Computed values

optPBE-vdW predicts that Mg2Pt9Sn (P4/mmm) has a density of states within about 0.4 eV of the Fermi level of 0.727 states/eV per atom.

HISS gives an Ag-on-Ni substitution (AgNi) in NiHf2AsP (P63/mmc, #194) (1/6 substitution) a density of states within about 0.4 eV of the Fermi level of 0.215 states/eV per atom.

HSE06 predicts that an Y-on-In substitution (YIn) in rock-salt InP (Fm-3m, #225) (1/16 substitution) has a density of states within about 0.4 eV of the Fermi level of 0.393 states/eV per atom.

HISS predicts that neutral Ar at an interstitial site (Ar(i)) in AgAu (P-3m1, #164) (36 atoms/cell) (remark: doubtful) has a density of states within about 0.4 eV of the Fermi level of 0.251 states/eV per atom.

r2SCAN+SOC predicts that a F-on-O substitution (FO) (next to 2 Ti and 1 W) in TiWO4 (I-4m2, #119) (dopant: F, 25%) has a density of states within about 0.4 eV of the Fermi level of 0.302 states/eV per atom.

PBEsol predicts that Cd substituting for Nb in D022 NbPd3 (I4/mmm) (11.1% Cd) has a density of states within about 0.4 eV of the Fermi level of 0.515 states/eV per atom.

WC gives K substituting for Y in YB6 (Pm-3m) (1 in 4) a density of states within about 0.4 eV of the Fermi level of 0.088 states/eV per atom.

r2SCAN+SOC gives a neutral Cu vacancy in VCuGa2 (P4/mmm) (32-atom cell) a density of states within about 0.4 eV of the Fermi level of 0.361 states/eV per atom.

vdW-DF2 predicts that a neutral Ir vacancy (VIr) in Al4Cu2Ir (Cmmm, #65) (28 atoms/cell) has a density of states within about 0.4 eV of the Fermi level of 0.234 states/eV per atom.

r²SCAN predicts that Mo4AlSi3Ge4 (Imm2) has a density of states within about 0.4 eV of the Fermi level of 0.288 states/eV per atom and an energy of mixing from MoAlGe and MoSiGe in the I4mm structure of -17.87 meV/atom.

r2SCAN+SOC predicts that B11 AuTi has a density of states within about 0.4 eV of the Fermi level of 0.532 states/eV per atom.

HSE06 gives Cu4Sr2GeAs3 (C222, #21) a density of states within about 0.4 eV of the Fermi level of 0.250 states/eV per atom.